Calculated properties

| Compound | Space group | Method | Wavelength of the dip in R(λ) [nm] | Reflectance at the local minimum of the reflection spectrum [%] |
|---|---|---|---|---|
| KCeCu2P2 (potassium cerium copper phosphide) | P-3m1, #164 | DFT (r2SCAN) | 470 | 34 |
| Ni-Au-Zn compound NiAuZn3 | P2_1/m, #11 | DFT (r2SCAN) | 560 | 57 |
| SrAs2 (strontium arsenide) | P2_1/m, #11 | r2SCAN+rVV10 | 510 | 34 |
| SrCaIrAl | R3m | r2SCAN+rVV10 | 720 | 38 |
| Zr-Zn-In compound ZrZn2In | P4/mmm, #123 | DFT (r2SCAN) | 680 | 41 |
| Sr-Ga compound Sr3Ga11 | Immm, #71 | DFT (r2SCAN) | 660 | 61 |
| Sc-Ag-Au compound Sc2AgAu | P4/mmm, #123 | DFT (r2SCAN) | 520 | 27 |
| Y-Cu-Au-Ga compound Y2Cu4AuGa3 | P-4m2, #115 | DFT (r2SCAN) | 410 | 35 |